Computed values

D019 Fe3Sn (space group P63/mmc) / r²SCAN / permittivity at 633 nm (ε1) 0.31 / permittivity at 633 nm (ε2) 17
cubic CaAg4Sn12 (space group Im-3) / r²SCAN / permittivity at 633 nm (ε1) -21 / permittivity at 633 nm (ε2) 24
cubic W3Ru (space group Pm-3n) / r²SCAN / permittivity at 633 nm (ε1) -1.3 / permittivity at 633 nm (ε2) 34
rhombohedral LiCa2Rh3 (space group R-3m) / r²SCAN / permittivity at 633 nm (ε1) -0.12 / permittivity at 633 nm (ε2) 14
tetragonal Y3In4Ge (space group I4/mcm) / r²SCAN / permittivity at 633 nm (ε1) -2.9 / permittivity at 633 nm (ε2) 19
orthorhombic SrPdPtIn5 (space group Imm2) / r²SCAN / permittivity at 633 nm (ε1) -12 / permittivity at 633 nm (ε2) 21
cubic ScMgNiCu (space group F-43m) / r²SCAN / permittivity at 633 nm (ε1) -5.3 / permittivity at 633 nm (ε2) 9.3
ZnIn6Ga (space group Amm2) / r²SCAN / permittivity at 633 nm (ε1) -43 / permittivity at 633 nm (ε2) 16
orthorhombic Y3NiRu (space group Pmmn) / r²SCAN / permittivity at 633 nm (ε1) -1.4 / permittivity at 633 nm (ε2) 21
orthorhombic TiTa2Nb2B6 (space group Cmmm) / r²SCAN / permittivity at 633 nm (ε1) 0.56 / permittivity at 633 nm (ε2) 20
Zr2AlSe (space group Cmcm) / r²SCAN / permittivity at 633 nm (ε1) 3.2 / permittivity at 633 nm (ε2) 17
tetragonal La3Ag (space group P4/mmm) / r²SCAN / permittivity at 633 nm (ε1) -13 / permittivity at 633 nm (ε2) 19
Ba6In2OF (space group Fm-3m) / r2SCAN+rVV10 / permittivity at 633 nm (ε1) -0.78 / permittivity at 633 nm (ε2) 11
tetragonal Ni5Pt2Cu (space group I4/mmm) / r²SCAN / permittivity at 633 nm (ε1) -17 / permittivity at 633 nm (ε2) 20
tetragonal Ba2InGa4Al3 (space group P-4m2) / r²SCAN / permittivity at 633 nm (ε1) 4.9 / permittivity at 633 nm (ε2) 31
Co5Pt (space group P4/mmm) / r²SCAN / permittivity at 633 nm (ε1) -8.3 / permittivity at 633 nm (ε2) 20